Computed values

ordered Sn0.125Si0.875C (P3m1) was studied in GGA-PBE, where its mean electron effective mass equals 0.39 electron masses.

Within GW (G0W0@PBE), rock-salt rubidium fluoride (Fm-3m) is found to have a computed band gap of 8.8 eV. In the lab, it shows a band gap of 10.3 eV (rock salt, mostly low-temperature values).

Within GGA-PBEsol, W4Cr (R-3m) (-1% biaxial strain parallel to (11-20)) is found to have a volume of 15 Å³ per atom.

SrCaTiSnO6 (Pmmm) (at 2.5 GPa) was studied in GLLB-SC (remark: doubtful), where its hole mass (harmonic mean over directions) equals 1.273 m_e.

HfZrCN (R3m) (-2% biaxial strain parallel to (0001)) was studied in PET-OMAD-S (machine-learned potential), where its volume equals 12 Å³ per atom.

Mg3Hf2O7 (Cmc2_1) was studied in GGA-PBEsol, where its mean electron effective mass equals 0.41 electron masses.

In3O4I (P4/mmm) was studied in GGA-PBE (remark: doubtful), where its density of states within about 0.2 eV of the Fermi level equals 0.028 states/eV per atom.

Within SevenNet-l3i5+D3(BJ) (machine-learned potential), Bi3Se4Br (C2/m) (-1.6% [010] uniaxial strain) is found to have a volume of 28 Å³ per atom.

Within LDA, MgHgZnTe3 (P3m1) (-3% biaxial strain parallel to (0001)) is found to have an energy relative to the unstrained cell of 14.69 meV/atom and a mean in-plane stress, positive in tension of -2.554 GPa.

SiPN3 (Amm2) was studied in r²SCAN, where its hole mass (harmonic mean over directions) equals 0.739 m_e.

NbIrCoNi (Pmmm) was studied in GGA-PBE, where its density of states within about 0.2 eV of the Fermi level equals 0.647 states/eV per atom, its mean Fermi velocity equals 2.857 10⁵ m/s, its spin polarisation near the Fermi level equals -45.85 % and its largest spin moment on one atom equals 0.533 μB.

Within GGA-PBEsol, AlVAs2Br2 (I-4m2) (+3% biaxial strain in the (001) plane, other dimensions held) (remark: doubtful) is found to have a mean distance to the nearest neighbour of 2.535 Å, a shortest distance from V to its first shell of neighbours of 2.544 Å and a longest distance from V to its first shell of neighbours of 2.564 Å.

Within PET-OMat-S (machine-learned potential), Sn2Si4C5Ge (Pm) is found to have a lowest optical phonon at the zone centre (negative if imaginary) of 100.8 cm⁻¹.

MoTiC2 (P-3m1) was studied in GGA-PBEsol, where its formation energy equals -0.2 eV per atom.

Within GGA-PBE, double perovskite Cs2CuInBr6 is found to have a density of 4.681 g/cm³, a mean distance to the nearest neighbour of 2.942 Å, a lattice constant a of 10.94 Å and a mean distance from the Cu site to its 6 nearest neighbours of 2.701 Å.

zirconium germanate (Cmmm) was studied in GGA-PBEsol, where its lowest optical phonon at the zone centre (negative if imaginary) equals 122.6 cm⁻¹ and its mean electronic relative permittivity equals 4.936.